GaBP2 (space group P-4m2), -3% biaxial strain in the (001) plane by r2SCAN meta-GGA => energy relative to the unstrained cell 21.93 meV/atom, mean in-plane stress, positive in tension -7.779 GPa
TaNb3P4 (space group C2), -3% isotropic strain within the (001) plane by PET-OMat-S (machine-learned potential) => energy relative to the unstrained cell 42.91 meV/atom, mean in-plane stress, positive in tension -14.98 GPa
TiGeSi (space group F222), [001] axis strained uniaxially by -1.5% by PET-OMat-S (machine-learned potential) => energy relative to the unstrained cell 3.222 meV/atom, uniaxial stress, positive in tension -4.678 GPa
anti-CdI2-type Ta2C, -2% isotropic strain within the (0001) plane by SevenNet-0 (machine-learned potential) => energy relative to the unstrained cell 11.98 meV/atom, mean in-plane stress, positive in tension -6.748 GPa
HfZrSe4 (space group P-3m1), +2.25% isotropic strain within the (0001) plane by PET-OMat-S+D3(BJ) (machine-learned potential) => energy relative to the unstrained cell 10.01 meV/atom, mean in-plane stress, positive in tension 2.821 GPa
Cu2O (space group Pn-3m), +3% biaxial strain in the (111) plane, other dimensions held by PET-MAD-S 1.6 (machine-learned potential) => energy relative to the unstrained cell 17.60 meV/atom, mean in-plane stress, positive in tension 6.942 GPa
BaZrO3 (space group I4/mcm), [001] axis strained uniaxially by -1% by SevenNet-0 (machine-learned potential) (remark: doubtful) => energy relative to the unstrained cell 1.196 meV/atom, uniaxial stress, positive in tension -2.545 GPa
Co2SiO4 (space group Fd-3m), -1% uniaxial strain along [001] by MACE-MPA-0 (machine-learned potential) => energy relative to the unstrained cell 0.515 meV/atom, uniaxial stress, positive in tension -1.663 GPa